Calculated properties

| Crystal | Space group | Case | Functional | Computed E_g [eV] | measured |
|---|---|---|---|---|---|
| SnZnSi2O6 | C2/c, No. 15 | (100) in-plane biaxial strain of +0.75% | DFT-PBEsol | 3.2 | - |
| Fe2PtNi9 intermetallic | P4/mmm, No. 123 | [100] axis strained uniaxially by -1% | DFT-PBE | 0.0 | - |
| strontium cadmium fluoride SrCdF4 | R-3m, No. 166 | P = 12 GPa | DFT-PBE | 4.7 | - |
| rock-salt KBr | Fm-3m | - | GW (G0W0 from PBE) | 7.2 | band gap = 7.3 eV (300 K) |